DFT results

We ran PBEsol ΔSCF on r2SCAN+rVV10 geometries on a surface Al atom (bonded to 3 N, and to P of the adsorbate; level with the adsorbate-free surface's top heavy atom) beside intact adsorbed PH3 on bare, unpassivated (10-10) AlN (1.08 nm⁻² coverage) (remark: its lab check passed, but had no case like this; its calibration, in a metal, may not carry over) and found that its binding energy Eb of the aluminum 2p3/2 level with respect to the vacuum level of the surface without adsorbates (calibrated to one measured line) is 77.87 eV.
When a surface Al atom (bonded to 6 Ru and 3 Al, and to 2 C and W of the adsorbate; 0.1 Å below the adsorbate-free surface's top heavy atom) beside intact adsorbed W(CO)6 on bare, unpassivated (110) RuAl (1.00 nm⁻² coverage) is calculated with PBEsol ΔSCF on r2SCAN+rVV10 geometries (remark: its lab check passed, but had no case like this; its calibration, in a metal, may not carry over; at best metastable, as a reacted form is lower), the Al 2p3/2 BE (vs. EF, one-point calibration to experiment) is 72.45 eV.
We ran PBEsol ΔSCF on r2SCAN+rVV10 geometries on a surface Al atom (bonded to 9 Al, and to Zn of the adsorbate; 0.1 Å above the adsorbate-free surface's top heavy atom; one of 2 alike) beside intact adsorbed ZnEt2 on clean Al(111) (0.91 nm⁻² coverage) (remark: its lab check passed, but had no case like this; at best metastable, as a reacted form is lower) and found that its Al 2p3/2 BE (vs. EF, one-point calibration to experiment) is 72.76 eV and its aluminum 2p3/2 core-electron binding energy shift (ΔCEBE) from the same level in the substrate is 0.11 eV.
When an Al atom (in CH4AlO; bonded to O and C, and to 2 O of the surface) of the adsorbed product of the step O-AlMe2* + H2O → O-AlMe(OH)* + CH4 (earlier: AlMe3 monomer binds at O-H and loses Me as CH4) on hydroxylated α-Al2O3(0001), with 15.3 bridging OH per nm² (coverage 0.73 per nm²) is calculated with HSE06 ΔSCF on r2SCAN+rVV10 geometries (remark: its lab check passed, but had no case like this; its calibration, in a metal, may not carry over; the product may have lower forms), the binding energy Eb of the aluminum 2p3/2 level with respect to the vacuum level of the surface without adsorbates (calibrated to one measured line) is 77.26 eV.
We ran PBEsol ΔSCF on r2SCAN+rVV10 geometries on a surface Al atom (bonded to 6 Ni and 2 Al, and to O of the adsorbate; 0.2 Å above the adsorbate-free surface's top heavy atom) beside intact adsorbed iPrOH on bare NiAl(110) (coverage 1.08 per nm²) (remark: its lab check passed, but had no case like this; its calibration, in a metal, may not carry over) and found that its Al 2p3/2 BE (vs. EF, one-point calibration to experiment) is 72.86 eV.
We ran PBEsol ΔSCF on r2SCAN+rVV10 geometries on an Al atom (bonded to 3 Cl, and to O of the surface) of intact adsorbed AlCl3 on bare MgO(100) (coverage 0.71 per nm²) (remark: its lab check passed, but had no case like this; its calibration, in a metal, may not carry over) and found that its binding energy Eb of the aluminum 2p3/2 level with respect to the vacuum level of the surface without adsorbates (calibrated to one measured line) is 79.09 eV.
When an Al atom (bonded to 3 Cl, and to O of the surface) of intact adsorbed AlCl3 on Ru(0001) with a quarter monolayer of atomic oxygen adsorbed at hcp hollows in a (2×2) arrangement (0.99 nm⁻² coverage) is calculated with r2SCAN ΔSCF on r2SCAN+rVV10 geometries (remark: its lab check passed, but had no case like this; its calibration, in a metal, may not carry over), the Al 2p3/2 BE (vs. EF, one-point calibration to experiment) is 74.42 eV.
We ran HSE06 ΔSCF on r2SCAN+rVV10 geometries on an Al atom (bonded to 3 C) of gaseous triethylaluminium (AlEt3) (isolated gas-phase molecule) (remark: its lab check passed, but lacked some of these elements; its calibration, in a metal, may not carry over) and found that its binding energy Eb of the aluminum 2p3/2 level with respect to the vacuum level on a scale anchored to one measured peak is 78.88 eV.
We ran HSE06 ΔSCF on r2SCAN+rVV10 geometries on an Al atom (bonded to 3 N of the surface) of reacted AlCl3 (split into Al (on N) and 3 × Cl (on Si)) on bare β-Si3N4(0001) (coverage 0.67 per nm²) (remark: its lab check passed, but had no case like this; the surface is metastable, as it has a lower form; its calibration, in a metal, may not carry over; other products may be lower) and found that its binding energy Eb of the aluminum 2p3/2 level with respect to the vacuum level of the surface without adsorbates (calibrated to one measured line) is 80.69 eV.
We ran HSE06 ΔSCF on r2SCAN+rVV10 geometries on an Al atom (bonded to 2 C and Cl, and to O of the surface) of intact adsorbed AlMe2Cl on amorphous SiO2 with a surface Si-CH3 density of 4.1 nm⁻² (0.69 nm⁻² coverage) (remark: its lab check passed, but had no case like this; one small patch, and a learned potential made the glass; its calibration, in a metal, may not carry over) and found that its binding energy Eb of the aluminum 2p3/2 level with respect to the vacuum level of the surface without adsorbates (calibrated to one measured line) is 78.19 eV.